Calculated properties

| formula | space group | system | theory | remark | result |
|---|---|---|---|---|---|
| cubic Cs2SrCdCl6 | Fm-3m | neutral chlorine vacancy (VCl), 30-atom supercell, referenced to the pure elements | HSE06 | doubtful: it includes the strain energy of another functional's geometry | formation enthalpy 3.73 eV |
| CaMgCu | P4/nmm | neutral Ca vacancy, 48-atom cell, from the pure elements | SevenNet-l3i5 (machine-learned potential) | - | formation enthalpy 1.43 eV |
| ZrAuCu | P-6m2 | - | MACE-MPA-0 (machine-learned potential) | - | minimum optical phonon frequency ω_min at the Γ point (imaginary modes negative) 76.51 cm^-1 |
| HfCoSi | P4/nmm | Cu substituting for Co, 1 in 8 | r2SCAN | - | a-axis length 3.710 Å; c 6.334 Å; average bond length at the dopant site (4 nearest neighbors) 2.362 Å; volume change per atom 0.487 % |
| Zr6CO2 | - | (10-10)-oriented slab, about 15 Å thick, orientation given in the ordered crystal's axes, with sulfur in place of the outermost oxygen | HSE06 | - | calculated bandgap energy 0.00 eV |
| orthorhombic Ag2GeS2Te | Imm2 | - | r2SCAN | - | atomic volume 25.3 Å3/atom |
| cubic NbFe2In(110) surface | Fm-3m | thickness t = 4.3 Å | PBEsol | - | γ_surf 1.99 J m-2 |
| Pt3Se4Te2 | - | V substituting for Pt (next to 3 Se and 3 Te) in a sheet, 1 in 9 | r2SCAN | doubtful | CBM depth below vacuum 4.80 eV |
| CaMg2PAs | P3m1 | neutral Mg vacancy (next to 1 As and 3 P), 30-atom cell | r2SCAN | doubtful | total spin moment m_s of the cell 0.333 Bohr magnetons; maximum local spin moment 0.045 Bohr magnetons |
| tetragonal Ta2Cr | I4/mmm | antimony at the chromium position (SbCr), substitution level 1/9 | HSE06 | - | substitution energy E_sub -1.10 eV |
| orthorhombic Rh3Cu3Ni2 | Amm2 | - | LDA | doubtful: it includes the strain energy of another functional's geometry | mixing energy relative to Rh3Ni5 and Rh3Cu5 in the Cmmm structure 32.98 meV/atom |
| tetragonal ScTiNi4Al2 | P4/mmm | zirconium at the titanium position (ZrTi), substitution level 1/4 | r2SCAN+SOC | - | electronic DOS in a window of about ±0.4 eV centered on the Fermi energy 0.646 states/eV per atom |
| ZrTiAs | I4/mmm | (100) surface, 3.7 Å film | PBEsol | - | electronic DOS in a window of about ±0.2 eV centered on the Fermi energy 1.435 states/eV per atom |
| monoclinic ordered Ge0.125Si0.875 | C2/m | - | HSE06 | - | calculated maximum gap around the Fermi energy 0.853 eV; calculated HOMO-LUMO gap 0.853 eV |
| trigonal In2AlAs3 | P-3m1 | neutral arsenic vacancy (VAs) (next to 6 In), calculated in a cell of 24 atoms | HSE06 | doubtful | electronic DOS in a window of about ±0.4 eV centered on the Fermi energy 0.269 states/eV per atom |
| Sr2Au3Ag | Cm | neutral Au vacancy (site 3 of 3), 24-atom cell, from the pure elements | r2SCAN | - | formation enthalpy 1.38 eV |